{"formula": "ZnSe (zinc selenide)", "case": "V_{Se}, charge 0, atom: Se with 4 Zn at 2.38 to 2.48 Å, 4.0 Å from the defect", "xc": "HSE06 ΔSCF on r2SCAN geometries", "remark": "such values missed their lab check, which had only other elements", "core-level Se 3d binding-energy shift (relative to the perfect crystal) [eV]": 0.18}